amorphous SiO2 with 4.1 OH per nm², reaction [C4H9O3P]H* + Mo(NtBu)2(NMe2)2 → [C4H9O3P]Mo(NtBu)2(NMe2)* + HNMe2 (Mo(NtBu)2(NMe2)2 = bis(tert-butylimido)bis(dimethylamido)molybdenum) at a full inhibitor layer of butylphosphonic acid (bound by BuPO3H2 + OH* → PC4H10O3* + H2O; 3.4 per nm²), less one molecule per cell,, 1.45 nm² cell, gas at 10 Pa by transition-state theory on rev-vdW-DF2//r²SCAN+rVV10 (remark: not checked against measurements; a chelated product may be lower; a lower path may exist; from a constrained structure, not a true saddle; one patch of a glass that a learned potential made; the slab has a lower form; the top may be a constrained point on the way into the layer; with estimated vibrations) -> log10(k_rev/s⁻¹) at 250 °C 1.3
InGaZnO4 (amorphous, low density, 5.53 g/cm³), In atom (with a share of the trapped electrons; neighbours O at 2.14, 2.21, 2.23 and 2.29 Å; nearest metal Zn at 2.57 Å; 1.68 Å from the defect) at an O vacancy (charge 0; the missing O was bonded to 3 In and 1 Zn; nearest metals In at 1.7 Å, Zn at 2.0 Å, In at 2.5 Å, In at 2.9 Å and In at 2.9 Å) by r2SCAN (remark: a learned potential made the glass) -> additional s electron count in the atom's sphere compared with its defect-free value 0.16